DFT results

## copper tin molybdenum sulfide Cu2SnMoS6 (space group R3, no. 146), neutral molybdenum-on-copper antisite (MoCu) (6-fold site), 30 atoms per supercell
GGA-PBE results
mean outward shift of the defect site's first shell of neighbours: -0.073 Å
largest shift of a host atom: 0.242 Å

## ordered Ta0.5Nb0.5P (space group Imm2, no. 44), neutral niobium vacancy defect (VNb), 32 atoms per supercell
r²SCAN results
mean outward shift of the defect site's first shell of neighbours: 0.027 Å
largest shift of a host atom: 0.042 Å

## intermetallic Pt3Ga7 (space group Im-3m, no. 229), neutral gallium vacancy defect (VGa) (7-fold site), 40 atoms per supercell
GGA-PBEsol results
mean outward shift of the defect site's first shell of neighbours: -0.016 Å
largest shift of a host atom: 0.282 Å

## NaSbO2 (space group C2/c), neutral O vacancy, 32-atom cell
r²SCAN results
mean outward shift of the defect site's first shell of neighbours: -0.059 Å
largest shift of a host atom: 0.300 Å

## calcium zinc oxide CaZnO2 (space group P3m1, no. 156), neutral zinc-on-calcium antisite (ZnCa) (site 1 of 3), 36 atoms per supercell
GGA-PBEsol results
mean outward shift of the defect site's first shell of neighbours: -0.191 Å
largest shift of a host atom: 0.264 Å

## Nb2CAs MAX phase, neutral arsenic-on-carbon antisite (AsC), 32 atoms per supercell
r²SCAN results
mean outward shift of the defect site's first shell of neighbours: 0.231 Å
largest shift of a host atom: 0.234 Å

## Ga1 P1 S1 Zn1 (space group R3m, no. 160), neutral gallium vacancy defect (VGa), 28 atoms per supercell
r²SCAN results
mean outward shift of the defect site's first shell of neighbours: 0.014 Å
largest shift of a host atom: 0.182 Å

## O3 Si1 Zn1 (space group C2/m, no. 12), neutral oxygen vacancy defect (VO) (next to 3 Si and 1 Zn), 30 atoms per supercell
GGA-PBEsol results
mean outward shift of the defect site's first shell of neighbours: -0.112 Å
largest shift of a host atom: 0.603 Å